Task: estimate the PBEsol + Landauer transport result for Mg at the (310)[001] Σ5 STGB of bcc W (substitutional at W site, 6.3 solute atoms/nm²) (remark: the same calculation in r2SCAN missed its lab check on pure metals' clean boundaries; the solute changed the boundary's structure; may not be converged).
Answer: increase in resistance-area product over the clean boundary 1.26 fΩ m², RA 2.28 fΩ m², R̄ 68.5 % and area-normalized Landauer conductance 0.2998 ×10¹⁵ S/m²

Task: estimate the PBEsol + Landauer transport result for N in fcc Ir (at the Σ5 (001) twist GB) (at interstitial sites, 2.71 atoms nm⁻² of solute) (remark: the same calculation in r2SCAN missed its lab check on pure metals' clean boundaries; may not be converged).
Answer: increase in resistance-area product over the clean boundary -0.041 fΩ m², RA 0.560 fΩ m², R̄ 53.3 % and area-normalized Landauer conductance 0.9517 ×10¹⁵ S/m²